Calculated properties

Task: estimate the DFT (PBEsol) result for perovskite SrHfO3:Si (1 Si_Hf per 8 f.u.) (R-3, relaxed at zero stress, pseudocubic axes a ≤ b ≤ c, monodomain, mechanically clamped response at 0 K) (remark: the same calculation in r2SCAN+rVV10 missed its lab check).
Answer: orientationally averaged static dielectric constant 38.9, static dielectric constant along a 38.9, static κ along the b axis 38.9 and c-axis static κ 38.9

Task: estimate the DFT (PBEsol) result for HfO2:Ca (9.38 cat%) in the monoclinic P21/c phase with compensating V_O on 4.69% of sites (fully relaxed, single Hf29Ca3O61 SQS).
Answer: mean static dielectric constant at fixed strain 17.5, ε_min^S (static, smallest principal value) 15.4, intermediate principal low-frequency dielectric constant at constant strain, ionic plus electronic 17.9 and ε_max^S (static, largest principal value) 19.0

Q: What does DFT (LDA) give for Hf0.5Zr0.5O2:Ti (Pca2₁, Ti on 6.25% of cation sites) (fully relaxed, single Hf15Zr15Ti2O64 SQS)?
A: The mean static dielectric constant at fixed strain is 24.6, the ε_11^S (static, a = long axis) is 21.7, the static relative permittivity ε_r along the b axis at constant strain is 27.4 and the static relative permittivity ε_r along the polar c-axis at constant strain is 24.7.

Task: estimate the DFT (PBEsol) result for HfO2:Nd (6.25 cat%) in the monoclinic P21/c phase with compensating V_O on 1.56% of sites (epitaxially strained to the (001) plane of the polar phase at -2% biaxial strain, in its own lowest-energy orientation, single Hf30Nd2O63 SQS) (remark: not checked against measurements).
Answer: mean static dielectric constant at fixed strain 17.8, zero-frequency out-of-plane permittivity, strain-clamped, with the long axis along the film normal and an in-plane twofold axis 15.5, ε_∞ (mean) 4.98, ε_min^S (static, smallest principal value) 15.2, intermediate principal low-frequency dielectric constant at constant strain, ionic plus electronic 18.6 and ε_max^S (static, largest principal value) 19.8

Q: What does r2SCAN+rVV10 give for HfO2:Ce (Pca2₁, Ce on 6.25% of cation sites) ((111) epitaxial film, -3% biaxial strain, alloy modeled by one Hf30Ce2O64 SQS) (remark: not checked against measurements)?
A: The mean static dielectric constant at fixed strain is 21.2, the through-thickness static dielectric constant at fixed strain is 23.1, the ε_∞ (mean) is 4.90, the ε_11^S (static, a = long axis) is 18.5, the static relative permittivity ε_r along the b axis at constant strain is 22.1 and the static relative permittivity ε_r along the polar c-axis at constant strain is 22.8.

Task: estimate the DFT (LDA) result for ferroelectric orthorhombic (Pca2_1) Hf0.5Zr0.5O2 with 1.56% uncompensated oxygen vacancies (per O site) ((111) epitaxial film, -2% biaxial strain, alloy modeled by one Hf16Zr16O63 SQS) (remark: not checked against measurements).
Answer: mean static dielectric constant at fixed strain 21.8, through-thickness static dielectric constant at fixed strain 23.1, ε_∞ (mean) 5.58, ε_11^S (static, a = long axis) 19.3, static relative permittivity ε_r along the b axis at constant strain 23.5 and static relative permittivity ε_r along the polar c-axis at constant strain 22.7

Task: estimate the r2SCAN+rVV10 with PBEsol's Born charges and ε∞ result for rutile TiO2 with 1 Mg for Ti and 1 O vacancy in 16 formula units (lowest arrangement found, stress-free, space group Cm, the ideal rutile cell's axes a ≤ b, single domain at 0 K and fixed strain) (remark: this method missed its lab check; the cell is polar, so this may be a frozen ferroelectric's response; undoped rutile TiO2 comes out much too soft).
Answer: orientationally averaged static dielectric constant 245, static dielectric constant along a 187, static κ along the b axis 187 and c-axis static κ 362

Q: What does r2SCAN+rVV10 give for tetragonal (P42/nmc) Hf0.25Zr0.75O2 with uncompensated vacancies on 3.12% of the O sites (stress-free, one quasi-random Zr24Hf8O62 cell) (remark: this method missed its lab check)?
A: The mean static dielectric constant at fixed strain is 52.4, the ε_min^S (static, smallest principal value) is 18.3, the intermediate principal low-frequency dielectric constant at constant strain, ionic plus electronic is 68.8 and the ε_max^S (static, largest principal value) is 70.0.

Q: What does DFT (r2SCAN) give for P42/nmc ZrO2 containing 3.12 cation% Gd, 3.12 cation% Ga and compensating vacancies on 1.56% of O sites (fully relaxed, single Zr30GdGaO63 SQS) (remark: the same calculation in r2SCAN+rVV10 missed its lab check)?
A: The mean static dielectric constant at fixed strain is 47.2, the ε_min^S (static, smallest principal value) is 19.7, the intermediate principal low-frequency dielectric constant at constant strain, ionic plus electronic is 58.8 and the ε_max^S (static, largest principal value) is 63.2.

Q: What does DFT (r2SCAN) give for vacancy-compensated Be-doped Pca2₁ ZrO2, Be on 3.12% of cation sites and vacancies on 1.56% of O sites ((001) epitaxial film, +2% biaxial strain, alloy modeled by one Zr31BeO63 SQS) (remark: not checked against measurements)?
A: The mean static dielectric constant at fixed strain is 29.5, the through-thickness static dielectric constant at fixed strain is 32.8, the ε_∞ (mean) is 4.91, the ε_11^S (static, a = long axis) is 22.6, the static relative permittivity ε_r along the b axis at constant strain is 33.0 and the static relative permittivity ε_r along the polar c-axis at constant strain is 32.8.

Q: What does DFT (LDA) give for tetragonal (P42/nmc) ZrO2:Gd with Gd at a cation-site fraction of 6.25% and compensating V_O at an O-site fraction of 1.56% (epitaxially strained to the (111) plane of the polar phase at -1% biaxial strain, in its own lowest-energy orientation, single Zr30Gd2O63 SQS) (remark: the same calculation in r2SCAN+rVV10 missed its lab check)?
A: The mean static dielectric constant at fixed strain is 35.8, the clamped static out-of-plane κ for a fourfold axis about 55° to the film normal is 37.8, the ε_min^S (static, smallest principal value) is 23.9, the intermediate principal low-frequency dielectric constant at constant strain, ionic plus electronic is 37.1 and the ε_max^S (static, largest principal value) is 46.4.

Task: estimate the r2SCAN+rVV10 result for dual cation-doped m-ZrO2 (P21/c) with Gd on 12.5% and Ce on 6.25% of cation sites and charge-compensating vacancies on 3.12% of O sites (fully relaxed, single Zr26Gd4Ce2O62 SQS).
Answer: mean static dielectric constant at fixed strain 20.8, ε_min^S (static, smallest principal value) 18.5, intermediate principal low-frequency dielectric constant at constant strain, ionic plus electronic 20.6 and ε_max^S (static, largest principal value) 23.2

Task: estimate the DFT (r2SCAN) result for Si-doped polar orthorhombic (Pca2_1) Hf0.5Zr0.5O2 with Si on 3.12% of the cation sites and uncompensated vacancies on 1.56% of the O sites (fully relaxed, single Zr16Hf15SiO63 SQS) (remark: not checked against measurements).
Answer: mean static dielectric constant at fixed strain 23.6, ε_∞ (mean) 4.97, ε_11^S (static, a = long axis) 20.7, static relative permittivity ε_r along the b axis at constant strain 25.1 and static relative permittivity ε_r along the polar c-axis at constant strain 25.1

Q: What does DFT (LDA) give for rutile TiO2 with 1 Ti replaced by Al and 1 O by F in a supercell of 8 formula units (single-domain (110) thin film coherent with SnO2, at 0 K and constant strain, energetically preferred among sampled configurations, P1 structure, axes a ≤ b of the rutile parent cell) (remark: the same calculation in r2SCAN+rVV10 missed its lab check; the cell is polar, so this may be a frozen ferroelectric's response; undoped rutile TiO2 comes out much too soft)?
A: The orientationally averaged static dielectric constant is 51.2, the static k value in the film thickness direction is 37.1, the static dielectric constant along a is 58.5, the static κ along the b axis is 52.8 and the c-axis static κ is 42.3.

Q: What does DFT (LDA) give for monoclinic P21/c HfO2 with 6.25% Y substitution on the cation sublattice and, on the O sublattice, 1.56% charge-compensating plus 3.12% uncompensated vacancies (fully relaxed, single Hf30Y2O61 SQS) (remark: not checked against measurements)?
A: The mean static dielectric constant at fixed strain is 17.9, the ε_∞ (mean) is 5.41, the ε_min^S (static, smallest principal value) is 14.9, the intermediate principal low-frequency dielectric constant at constant strain, ionic plus electronic is 18.6 and the ε_max^S (static, largest principal value) is 20.0.

Q: What does r2SCAN+rVV10 give for Hf0.5Zr0.5O2:Gd (18.8 cat%) in the monoclinic P21/c phase with compensating V_O on 4.69% of sites (fully relaxed, single Hf13Zr13Gd6O61 SQS)?
A: The mean static dielectric constant at fixed strain is 18.0, the ε_min^S (static, smallest principal value) is 15.8, the intermediate principal low-frequency dielectric constant at constant strain, ionic plus electronic is 18.6 and the ε_max^S (static, largest principal value) is 19.5.

Q: What does DFT (LDA) give for perovskite-phase CaTiO3 with 2 gallium substituted for titanium and 1 oxygen vacancy for every 8 formula units (most stable configuration found, fully relaxed, Pm symmetry, pseudocubic a ≤ b ≤ c, clamped single-domain values at 0 K) (remark: the same calculation in r2SCAN+rVV10 missed its lab check; functionals disagree over twofold along one direction; the cell is polar, so this may be a frozen ferroelectric's response; r2SCAN+rVV10 overestimates undoped CaTiO3's permittivity)?
A: The orientationally averaged static dielectric constant is 80.5, the static dielectric constant along a is 61.5, the static κ along the b axis is 62.0 and the c-axis static κ is 118.

Task: estimate the DFT (LDA) result for anatase TiO2 with 4 La for Ti and 2 O vacancies in 8 formula units (lowest arrangement found, stress-free, space group P21/c, the ideal anatase cell's axes a ≤ b, single domain at 0 K and fixed strain) (remark: the same calculation in r2SCAN+rVV10 missed its lab check; the anatase cell is probably only metastable; the anatase cell is partly reconstructed).
Answer: orientationally averaged static dielectric constant 13.4, static dielectric constant along a 12.2, static κ along the b axis 15.2 and c-axis static κ 12.8

Q: What does DFT (PBEsol) give for Zr-alloyed anatase TiO2 with 1 Zr on the Ti sublattice per 8 formula units (stress-free, space group P-42m, the ideal anatase cell's axes a ≤ b, single domain at 0 K and fixed strain) (remark: the same calculation in r2SCAN+rVV10 missed its lab check)?
A: The orientationally averaged static dielectric constant is 71.9, the static dielectric constant along a is 94.2, the static κ along the b axis is 94.2 and the c-axis static κ is 27.3.

Q: What does r2SCAN+rVV10 give for Ti-substituted HfO2 with the tetragonal P42/nmc structure and an Ti cation fraction of 6.25% (epitaxially strained to the (111) plane of the polar phase at +2% biaxial strain, in its own lowest-energy orientation, single Hf30Ti2O64 SQS) (remark: this method missed its lab check; the tetragonal cell is distorted, and is tetragonal only on average)?
A: The mean static dielectric constant at fixed strain is 40.3, the clamped static out-of-plane κ for a fourfold axis about 55° to the film normal is 35.3, the ε_min^S (static, smallest principal value) is 18.4, the intermediate principal low-frequency dielectric constant at constant strain, ionic plus electronic is 35.6 and the ε_max^S (static, largest principal value) is 66.7.

Task: estimate the DFT (PBEsol) result for polar orthorhombic (Pca21) ZrO2 with Ce on 6.25% of the cation sites ((001) film at +2% biaxial strain, one quasi-random Zr30Ce2O64 cell) (remark: not checked against measurements).
Answer: mean static dielectric constant at fixed strain 30.5, through-thickness static dielectric constant at fixed strain 31.6, ε_∞ (mean) 5.68, ε_11^S (static, a = long axis) 25.0, static relative permittivity ε_r along the b axis at constant strain 34.9 and static relative permittivity ε_r along the polar c-axis at constant strain 31.6

Task: estimate the DFT (r2SCAN) result for vacancy-compensated Sr-doped Pca2₁ ZrO2, Sr on 6.25% of cation sites and vacancies on 3.12% of O sites (fully relaxed, single Zr30Sr2O62 SQS).
Answer: mean static dielectric constant at fixed strain 26.6, ε_11^S (static, a = long axis) 23.2, static relative permittivity ε_r along the b axis at constant strain 26.7 and static relative permittivity ε_r along the polar c-axis at constant strain 29.8

Task: estimate the r2SCAN+rVV10 with PBEsol's Born charges and ε∞ result for the perovskite phase of CaTiO3 ((001) film at -1% biaxial strain, space group Pm, pseudocubic axes a ≤ b, single domain at 0 K and fixed strain) (remark: this method missed its lab check; functionals disagree over twofold along one direction; functionals disagree on whether it's polar; the cell is polar, so this may be a frozen ferroelectric's response; r2SCAN+rVV10 overestimates undoped CaTiO3's permittivity).
Answer: orientationally averaged static dielectric constant 175, static k value in the film thickness direction 276, static dielectric constant along a 123, static κ along the b axis 124 and c-axis static κ 276

Q: What does r2SCAN+rVV10 with PBEsol's Born charges and ε∞ give for TiO2 in the rutile structure ((111)-oriented single-domain C2/c film, biaxial misfit strain u_m = +0.5%, parent rutile axes ordered a ≤ b, 0 K, fixed-strain boundary conditions) (remark: this method missed its lab check; its symmetry isn't settled; undoped rutile TiO2 comes out much too soft)?
A: The orientationally averaged static dielectric constant is 363, the static k value in the film thickness direction is 353, the static dielectric constant along a is 284, the static κ along the b axis is 284 and the c-axis static κ is 520.